First-principles data

1. transition structure for formation of RuO(C₂H₅)F₃ and Al(C₂H₅)₂F via gas-phase ligand exchange of RuOF₄ with Al(C₂H₅)₃, singlet reaction channel: ωB97X-V breaking Ru–F bond length 1.93 Å, Mayer bond order (MBO) of the Ru–F bond being broken 0.56, breaking Al–C bond length 2.03 Å, Mayer bond order (MBO) of the Al–C bond being broken 0.86, length of the developing ruthenium–carbon bond 3.07 Å, BO_Mayer(Ru–C) of the forming bond 0.18